OH/H-terminated Si(100)-(2×1) (one of each per dimer, all OH on the same side of the dimer row), band of the O-H stretch of hydrogen-bonded OH bonded to Si (one mode per cell) at the reacting site before the step O-H* + O-MoO2Cl* → (O)2MoO2* + HCl (earlier: MoO2Cl2 binds at O-H and loses Cl as HCl), supercell cross-section 1.2 nm² by DFT-PBEsol (remark: another conformer than in r2SCAN+rVV10) => harmonic vibrational frequency 3246 cm⁻¹
(101) surface of α-cristobalite SiO2 with 4.9 Q³ silanols/nm², band of the Si-O stretch of OH bonded to Si (mixed with the bend of OH bonded to Si; motion of the slab's own bonds; the lower in wavenumber of 2 such; 3 modes per cell) at the reacting site before the step Sn-O-H* + HfCl4 → Sn-O-HfCl3* + HCl (earlier: SnCl4 binds at O-H and loses Cl as HCl, then H2O replaces the grafted group's Cl with OH, releasing HCl (three times)), supercell cross-section 1.6 nm² by DFT-PBEsol (remark: such values missed their lab check in r2SCAN+rVV10) => intensity-weighted harmonic frequency ΣI_iω_i/ΣI_i 899 cm⁻¹
ferroelectric orthorhombic hafnia, C-on-O substitution, charge -2, at a 4-fold site of O, C1 symmetry, local vibrational mode: the only one by PBEsol at r2SCAN's lattice (remark: its lab check passed, but had no case like this) => harmonic frequency 847 cm⁻¹
zinc-blende GaP [F-43m], O on P's site next to O on P's site, charge -2, C1 symmetry, local vibrational mode: the 3rd highest of 5, shared by the defect's O and O by RPBE at r2SCAN's lattice (remark: the cell may be too small) => harmonic wavenumber for a supercell of 64 lattice sites with single-k-point sampling 443 cm⁻¹
amorphous InGaZnO4 with a surface OH density of 6.9 nm⁻², band of the Si-O stretch of OH bonded to Si (mixed with the Si-O stretch of O bonded to Ga and Si; one mode per cell) at the reacting site after the step O-Si(SiCl3)Cl2* + H2O → O-Si(SiCl3)Cl(OH)* + HCl (earlier: Si2Cl6 binds at O-H and loses Cl as HCl; SiCl3 = trichlorosilyl), supercell cross-section 1.2 nm² by r2SCAN+rVV10 (remark: such values missed their lab check in r2SCAN+rVV10; one small patch, and a learned potential made the glass; the product may have lower forms) => harmonic vibrational frequency 936 cm⁻¹, harmonic frequency of the deuterated isotopologue (D replacing H) 938 cm⁻¹
clean Rh(111) surface, band of the antisymmetric Rh-O stretch of O bonded to three Rh (2 modes per cell) at the reacting site after the step OMe* → O* + CH3* (earlier: OMe is adsorbed alone), supercell cross-section 1.0 nm² by rev-vdW-DF2 (remark: such values missed their lab check in r2SCAN+rVV10; the product may have lower forms) => intensity-weighted harmonic frequency ΣI_iω_i/ΣI_i 366 cm⁻¹
β-gallium(III) oxide [C2/m, No. 12], Si-on-Ga substitution paired with a Li-on-Ga substitution, charge +1, at a 4-fold site of Ga, C1 symmetry, local vibrational mode: the highest of 3, mainly a stretch of O-Si by PBEsol at r2SCAN's lattice (remark: its lab check passed, but had no case like this) => harmonic frequency 951 cm⁻¹
β-Si3N4(0001) with 6.0 NH2 and 6.0 NH per nm², band of the rock of CH3 bonded to N (the highest in wavenumber of 3 such; 2 modes per cell) at the reacting site after the step N-H* + HfCp(NMe2)3 → N-Hf(C5H5)(NMe2)2* + HNMe2, 1.5 nm² cell by DFT-PBEsol (remark: such values missed their lab check in r2SCAN+rVV10; the product may have lower forms) => intensity-weighted harmonic frequency ΣI_iω_i/ΣI_i 1219 cm⁻¹
Ru(0001) with hcp-site O at one-quarter-monolayer coverage in a (2×2) arrangement, band of the skeletal bend at C bonded to two C and three Ru (one mode per cell) at the reacting site after the step RuCp2 → C10H9Ru* + H* (RuCp2 dissociates at a C-H bond of a ring), supercell cross-section 1.0 nm² by rev-vdW-DF2 (remark: such values missed their lab check in r2SCAN+rVV10; the product may have lower forms) => harmonic vibrational frequency 537 cm⁻¹
bare GaN(10-10) surface, band of the umbrella of CH3 bonded to Si (3 modes per cell) at the reacting site after the step SiMe3(NMe2) → SiMe3* + NMe2*, supercell cross-section 1.0 nm² by DFT-PBEsol (remark: the product may have lower forms) => intensity-weighted harmonic frequency ΣI_iω_i/ΣI_i 1192 cm⁻¹
clean Mo(110) surface, band of the rock of CH3 bonded to O (2 modes per cell) at the reacting site before the step OMe* → H2C=O* + H* (earlier: OMe is adsorbed alone), supercell cross-section 1.1 nm² by DFT-PBEsol (remark: such values missed their lab check in r2SCAN+rVV10) => intensity-weighted harmonic frequency ΣI_iω_i/ΣI_i 1113 cm⁻¹
clean (0001) face of α-phase Al2O3, band of the antisymmetric C-H stretch of CH3 bonded to Si (mixed with the antisymmetric C-H stretch of CH3 bonded to N; 4 modes per cell) at the reacting site after the step SiMe2(NMe2)2 → SiMe2(NMe2)* + NMe2*, supercell cross-section 1.4 nm² by rev-vdW-DF2 (remark: such values missed their lab check in r2SCAN+rVV10; other bonds also changed, which the equation doesn't show; the product may have lower forms) => intensity-weighted harmonic frequency ΣI_iω_i/ΣI_i 3001 cm⁻¹